compound & system & method & remark & shift of the vacuum level from the unmodified surface (against the potential deep in the slab) [eV] \\
\hline
rearranged, initially bare monoclinic HfO$_2$(001) surface in which 5.7 O atoms per nm² have each been replaced by 2 Br & surface unit cell of 1.05 nm² & rev-vdW-DF2//r²SCAN+rVV10 & a rebuilt layer, which a real surface needn't reach & 0.40 \\
(0001) surface of α-Al$_2$O$_3$ with 2.9 HCl per nm² adsorbed on the clean surface & surface unit cell of 1.37 nm² & rev-vdW-DF2//r²SCAN+rVV10 & - & 1.92 \\
(2×1) Si(100) with H on every dimer atom, one each, after 5.1 nm⁻² of the H is displaced by Cl & surface unit cell of 1.18 nm² & HSE06//r²SCAN+rVV10 & r2SCAN+rVV10 missed its lab check on level shifts & 0.97 \\
pristine AlN(10$\bar{1}$0) after adsorption of 9.7 HF/nm² & surface unit cell of 0.93 nm² & HSE06//r²SCAN+rVV10 & a rebuilt layer, which a real surface needn't reach & 1.27 \\